DFT results

r²SCAN ΔSCF on r²SCAN+rVV10 geometries gives a Hf atom (in C4H12HfN2; bonded to 2 N, and to 4 O of the surface) of the adsorbed product of the step O-H* + O-Hf(NMe2)3* → (O)2Hf(NMe2)2* + HNMe2 (earlier: Hf(NMe2)4 binds at O-H and loses NMe2 as HNMe2) on hydroxylated m-HfO2(-111) slab with 2.3 singly coordinated and 2.3 bridge-bonded OH groups per nm² of surface (θ = 0.76 nm⁻²) (remark: its lab check passed, but had no case like this; its calibration, in a metal, may not carry over; the product may have lower forms; less sure for a transition metal in a compound) an E_B(Hf 4f7/2) (adsorbate-free surface E_vac = 0, calibrated to one experimental line) of 20.34 eV.